compound  symmetry  system  functional  remark  result
gas-phase abstraction Ru(EtCp)(dmpd) + OH → Ru(CH3C(CH2)CHC(CH2)CH2)(EtCp) + H2O  -  dmpd: 2,4-dimethylpentadienyl  r2SCAN-D4//ωB97X-D3(BJ)  the same calculation in ωB97M-V missed its lab check on transition metals' reaction enthalpies  reaction enthalpy at 298 K -98.4 kJ/mol
cleavage of free MoH(CO)4⁺ into MoH(CO)3 and CO with the charge remaining on MoH(CO)3  -  -  ωB97M-V//ωB97X-D3(BJ)  not checked against measurements  dissociation energy at 0 K 1.38 eV
TaSi2 thermal ALD with alternating TaBr5 and Si3H8 pulses, TaBr5 first, on Si-terminated TaSi2(10-12)  -  doses: 10 Pa for 2 s then 100 Pa for 10 s, with 5 s purges  a mean-field microkinetic model on optB88-vdW//rev-vdW-DF2 (worse than guessing on published processes)  this model missed its lab check; some by-products' volatility is assumed; saturation is unsure, as dense layers rebuild the surface; self-limited growth  net Si growth per cycle (300 °C) 0.51 atoms/nm²; net Ta growth per cycle (300 °C) 0.25 atoms/nm²
bare Si(100), with buckled dimers (p(2×2))  -  Hf atom (in C9H17HfN2; bonded to 2 N and 5 C, and to 2 Si of the surface) of the adsorbed product of the step HfCp(NMe2)3 → Hf(C5H5)(NMe2)2* + NMe2*, coverage 0.85 per nm²  r2SCAN+rVV10  the product may have lower forms  shortest bond length Hf-N 2.02 Å; longest bond length Hf-N 2.30 Å; shortest bond length Hf-C 2.42 Å; longest bond length Hf-C 2.56 Å; shortest bond length Hf-Si (to the surface) 2.64 Å; longest bond length Hf-Si (to the surface) 3.25 Å
bare Cu(111)  -  ordered monolayer of the thiol C7H8S (R-SH → RS* + ½ H2, R = benzyl), 3.64 molecules per nm², 1 per cell  optB88-vdW on rev-vdW-DF2 geometries  this kind of calculation missed its lab check; without the metal adatoms that real thiolates bind; such changes were mostly too negative; noisy by about 0.05 eV  change in work function on coating -1.08 eV
the gas-phase reaction Ru(PhEt)(chd) → Ru(chd) + PhEt  -  PhEt: ethylbenzene, chd: 1,3-cyclohexadiene  a collision-limit estimate on ωB97M(2)//PBE0-D3(BJ)  not checked against measurements; far from the other functionals  log10 of an upper bound on the high-pressure rate constant in s⁻¹ (200 °C) -20.0; log10 of an upper bound on the high-pressure rate constant in s⁻¹ (300 °C) -13.1; log10 of an upper bound on the high-pressure rate constant in s⁻¹ (400 °C) -8.2
amorphous SiO2 with 4.1 OH per nm²  -  reaction Mo(cht)(CO)3 → Mo(cht)(CO)2* + CO (Mo(cht)(CO)3 = tricarbonyl(cycloheptatriene)molybdenum) at a full inhibitor layer of butylphosphonic acid (bound by BuPO3H2 + OH* → PC4H10O3* + H2O; 3.4 per nm²), 1.45 nm² cell, gas at 10 Pa  transition-state theory on HSE06-D3(BJ)//r2SCAN+rVV10  not checked against measurements; from a constrained structure, not a true saddle; one patch of a glass that a learned potential made; the slab has a lower form; with estimated vibrations  log10 of the rate constant of the reaction from the adsorbed state in s⁻¹ (250 °C) -25.4
amorphous InGa3Zn2O8 capped with amorphous Al2O3  -  O atom (bonded to 3 Al at 1.74 to 1.99 Å; 2.5 Å from the defect's centre; 5.3 Å into the amorphous Al2O3 from the interface) at an O vacancy (charge +2; 5.2 Å into the amorphous Al2O3 from the interface) in a stack  PBEsol ΔSCF on HSE06 geometries  atoms' shifts narrowly missed their lab check; one small model of the interface; includes this model's interface dipole  core-level O 1s binding-energy shift (relative to the mean line inside the amorphous InGa3Zn2O8 without the defect) 0.45 eV; initial-state part of the O 1s shift (relative to the mean line inside the amorphous InGa3Zn2O8 without the defect) -0.51 eV; final-state (screening) part of the O 1s shift (relative to the mean line inside the amorphous InGa3Zn2O8 without the defect) 0.96 eV
CH3OH adsorbed on Si-terminated C49-TiSi2(021) (axes a < c < b)  -  -  rev-vdW-DF2  -  shortest bond from adsorbate O to surface Si 2.07 Å; C-H bond length within the adsorbate 1.10 Å; C-O bond length within the adsorbate 1.46 Å; O-H bond length within the adsorbate 0.99 Å
elemental tantalum (Ta)  Im-3m, #229  substitutional In  PBEsol + defect scattering theory  -  residual resistivity in the dilute limit 5.83 μΩ cm per at.%
amorphous Al2O3 with 7.2×10¹⁴ OH/cm²  -  reaction [C2H3O2]* + Ru(tmm)(CO)3 → [C2H3O2]Ru(tmm)(CO)2* + CO (Ru(tmm)(CO)3 = tricarbonyl(trimethylenemethane)ruthenium) at a full inhibitor layer of acetic acid (bound by AcOH + OH* → C2H3O2* + H2O; 5.4 per nm²), 1.11 nm² cell  r2SCAN+rVV10  an unconfirmed saddle; one patch of a glass that a learned potential made; the reference layer relaxed to a lower form; the slab has a lower form  reacting Ru-O distance at the transition state 2.71 Å; reacting Ru-C distance at the transition state 2.80 Å
gaseous SiF3  -  name: silicon trifluoride  binary-encounter-Bethe (BEB) theory on Hartree-Fock orbitals with an ωB97M-V threshold  not checked against measurements; may be wrong, to judge by measurements  electron-impact ionization rate coefficient (Maxwellian electrons, kT = 2 eV) 4.3e-17 m³/s; electron-impact ionization rate coefficient (Maxwellian electrons, kT = 3 eV) 3.7e-16 m³/s; electron-impact ionization rate coefficient (Maxwellian electrons, kT = 5 eV) 3e-15 m³/s; electron-impact ionization rate coefficient (Maxwellian electrons, kT = 10 eV) 2.1e-14 m³/s
diamond (carbon)  -  H in an interstitial position adjacent to substitutional Al, in its lowest form at each charge  HSE06 hybrid DFT  -  change in formation energy at a hydrostatic volume change of -1.5% (charge 0) 538 meV; change in formation energy at a hydrostatic volume change of +1.5% (charge 0) -528 meV; change in formation energy at -2% biaxial strain in the (001) plane in the most favourable orientation (charge 0) 1141 meV; change in formation energy at +2% biaxial strain in the (001) plane in the most favourable orientation (charge 0) -1303 meV; change in formation energy at -1% strain under uniaxial stress along [110] in the most favourable orientation (charge 0) 198 meV; change in formation energy at +1% strain under uniaxial stress along [110] in the most favourable orientation (charge 0) -366 meV
MFM capacitor at 0 V (ferroelectric: tetragonal P4mm BaTiO3 (001), both electrodes: Al (001))  -  17 cation planes thick, ending in BaO, fcc Al strained to fit the film, abrupt single-domain model, planes counted from the interface that the polarization points away from  r2SCAN+rVV10  not checked against measurements; an electrode reconstructed  mean cation Bader charge in cation plane 13 1.56 e; mean cation Bader charge in cation plane 14 2.25 e; mean cation Bader charge in cation plane 15 1.56 e; mean cation Bader charge in cation plane 16 2.22 e; mean cation Bader charge in cation plane 17 1.48 e
gas-phase dissociative electron attachment e⁻ + Me2NNH2 → CH3NNH2⁻ + CH3  -  parent molecule: 1,1-dimethylhydrazine  ωB97M-V//ωB97X-D3(BJ)  not checked against measurements  thermochemical threshold energy at 0 K 2.84 eV
amorphous InGaZnO4 quenched at 270 K/ps  -  O atom (bonded to 2 In and 1 Ga; 3.19 Å from the defect) at an O vacancy (charge 0; the missing O was bonded to 2 In and 1 Ga; nearest metals In at 1.7 Å, In at 2.1 Å, Ga at 2.4 Å, Ga at 3.1 Å and Ga at 3.4 Å)  HSE06 on r2SCAN geometries  such values missed their lab check; a learned potential made the glass; the structure isn't a minimum in HSE06  quadrupole coupling C_Q of ¹⁷O 6.17 MHz
Ca and Hf co-doped wurtzite AlN (4.17% and 4.17% of cation sites, respectively)  -  stress-free, one quasi-random Al44Ca2Hf2N48 cell  HSE06 hybrid DFT  -  static permittivity perpendicular to c (at fixed strain) 8.13; static permittivity along c (at fixed strain) 10.11
wurtzite aluminium nitride  P63mc, #186  C dopant on an Al site, charge +2, spin 1/2, about Cs symmetry, nucleus: Al with 4 N at 1.86 to 1.88 Å, 1.88 Å from the atom with the most spin, mean of 2 alike  DD-PBE0 on HSE06 geometries  the isotropic part lacks core polarization  isotropic ²⁷Al hyperfine coupling a -28.7 MHz; axial ²⁷Al hyperfine coupling b (A∥ = a + 2b) 1.25 MHz
interstitial O2 in amorphous InGaZnO_x (In:Ga:Zn = 1:1:4)  -  at a site beside a void where it rests at charge 0 as a triplet O2 molecule, with O bonded to Zn at 2.44 Å, and O bonded to no metal  HSE06 (relaxed in HSE06)  a learned potential made the glass; not checked against measurements, and a related check on crystals missed; one site in one model  transition level below conduction band (0/-2) 0.71 eV; transition level below conduction band (0/-1) 1.06 eV; transition level below conduction band (-1/-2) 0.36 eV
O vacancy with added 2 F near the interface of Al2O3 on Al0.25Ga0.75N(0001)  -  1.1 Å into the amorphous Al2O3 from interface 2, the N face, (000-1), of Al0.25Ga0.75N against Al2O3  HSE06 hybrid DFT  one site in one model; the defect moves or rebonds away from this site; not checked against measurements  binding energy (positive if bound) relative to 2 free F atoms (charge 0 before and after) 10.32 eV; binding energy (positive if bound) relative to 2 free F atoms (Fermi level at mid-gap of Al0.25Ga0.75N) 10.32 eV; binding energy (positive if bound) relative to 2 free F atoms (Fermi level at the CBM of Al0.25Ga0.75N) 10.32 eV
pyrite-type silicon diphosphide  Pa-3, #205  r2SCAN structure  LAK  -  ballistic conductance per area (across the (001) plane) 0.103 ×10¹⁵ S/m²; ballistic conductance per area (across the (110) plane) 0.108 ×10¹⁵ S/m²; ballistic conductance per area (across the (111) plane) 0.109 ×10¹⁵ S/m²
the gas-phase dissociation TiCl3(OH) → TiCl2(OH) + Cl  -  -  ωB97M-V//ωB97X-D3(BJ)  not checked against measurements  bond dissociation energy at 0 K 3.71 eV
gaseous Ga(OMe)2  -  name: dimethoxogallium  CCSD(T)//ωB97X-D3(BJ)  not checked against measurements  vertical ionization energy 8.24 eV; adiabatic ionization energy 7.35 eV; vertical electron affinity 1.68 eV; adiabatic electron affinity 2.24 eV; anion vertical detachment energy 2.72 eV
sphalerite-type GaN with Mg and Ti occupying 8.33% and 8.33% of the cation sublattice, respectively  -  stress-free, one quasi-random Ga40Mg4Ti4N48 cell  HSE06 on r2SCAN+rVV10 geometries  this method missed its lab check  calculated band gap (counting any defect levels) 3.1 eV
non-crystalline In–Ga–Zn oxide with [In]:[Ga]:[Zn] = 2:2:1  -  In atom (bonded to 4 O; 3.92 Å from the defect) at interstitial H (charge +1; as a hydroxyl; nearest metals In at 2.5 Å, In at 2.7 Å, In at 2.7 Å, In at 2.7 Å and Zn at 2.7 Å)  r2SCAN meta-GGA  not checked against measurements; a learned potential made the glass; includes a lasting rearrangement of the glass; without the cell's charged background, about 0.2 eV higher per unit of positive charge; with the core hole its sign may differ  initial-state In 1s binding-energy shift (relative to its element's mean in the defect-free film) 0.38 eV; initial-state In 1s binding-energy shift (relative to the same atom without the defect) 0.00 eV
dissociative electron ionisation of an isolated PCl2Br molecule giving neutral PCl2, Br⁺ and 2 outgoing electrons  -  -  PBE0-D3(BJ)//ωB97X-D3(BJ)  not checked against measurements  thermochemical threshold energy at 0 K 14.36 eV
isolated neutral He–Nb diatomic system  -  lowest electronic state found  scalar-relativistic r2SCAN  -  highest occupied orbital energy (2.2 Å apart) -3.52 eV
W at the Σ5 (210)[001] symmetric tilt grain boundary in fcc Ir  -  one solute atom per 0.83 nm²  DFT (PBEsol)  the same calculation in r2SCAN missed its lab check  segregation energy from a substitutional site in bulk Ir (negative if bound) (most stable site) -0.11 eV
rock salt-type AlN:Mg,Ti (8.33% Mg, 8.33% Ti, relative to all cations)  -  stress-free, one quasi-random Al40Mg4Ti4N48 cell  r2SCAN+rVV10  -  volume per cation site 16.94 Å³
the intermediate in the aqueous cleavage of the Si-O bond of Si(CH3)3-OSi(OH)3 (a cluster model of a silylated oxide or low-k film) by HF with acetic acid  -  3 further explicit waters, etchant at 1 mol/L, its parts already together, associative path; at this point: adduct  ωB97M-V/SMD//B3LYP-D4  -  Si-O Wiberg bond order (bond to the leaving group) 0.42; intrinsic atomic orbital charge on the central Si 1.54 e; intrinsic atomic orbital charge on the leaving O -1.01 e; Si-F Wiberg bond order (new bond) 0.33
Zn-site-doped ZnO (P63mc, [Ca]/([Ca]+[Zn]) = 2.78%, N_Ca = 1.2×10²¹ cm⁻³)  -  periodic array of neutral dopants, at the undoped r2SCAN lattice, no spin-orbit coupling  r2SCAN meta-GGA  not checked against measurements  band velocity relative to the undoped band's (corrected for the array's band folding, conduction band, at the level that one electron per dopant would reach) 1; spectral weight kept by the unfolded band (conduction band, at the level that one electron per dopant would reach) 97 %; share of the band on Ca (conduction band, at the level that one electron per dopant would reach) 0.4 %; share of the band on the replaced atom before doping (conduction band, at the level that one electron per dopant would reach) 1.2 %
oxygen interstitial in a-In2O3  -  at a site where it rests at charge 0 as a peroxide ion, with O bonded to In at 2.13 Å, In at 2.21 Å, and O bonded to In at 2.18 Å, In at 2.28 Å  DD-PBE0  a learned potential made the glass; not checked against measurements, and a related check on crystals missed; a single hole may be bound too weakly; one site in one model  effective correlation energy U -0.96 eV